Cs₃TeO₃F₃ [R3]; DFT-HSE06; computed widest gap near the Fermi level: 4.823 eV; computed gap between filled and empty levels: 4.823 eV